DFT results

Calculations on Cl on C's site next to P on Si's site in 4H-SiC [P63mc] (4H polytype, charge +1, spin 1/2, on the hexagonal site of C and the hexagonal site of Si, about Cs symmetry, nucleus: C with 4 Si at 1.86 to 1.89 Å, 4.39 Å from the atom with the most spin, mean of 2 alike) with DD-PBE0 on HSE06 geometries yield an isotropic ¹³C hyperfine coupling a of 24.1 MHz, an axial ¹³C hyperfine coupling b (A∥ = a + 2b) of 1.04 MHz and a net spin on the atom (in its Voronoi cell) of 0.013 electrons.
With DD-PBE0 on HSE06 geometries, we obtain for Ti on C's site in C [Fd-3m] (charge +1, spin 1/2, about C1 symmetry, nucleus: C with 3 C at 1.46 to 1.53 Å and 1 Ti at 1.81 Å, 1.81 Å from the atom with the most spin, the lower in isotropic coupling's size of 2 such) an isotropic ¹³C hyperfine coupling a of 14.4 MHz, an axial ¹³C hyperfine coupling b (A∥ = a + 2b) of 18.2 MHz and a net spin on the atom (in its Voronoi cell) of 0.139 electrons.